formula & space group & system & theory & calculated minimum direct band gap [eV] \\
\hline
monoclinic ScAl$_3$O$_6$ & Cm & lattice fixed to that of ScGa$_3$O$_6$ & hybrid DFT (HSE06) & 5.556 \\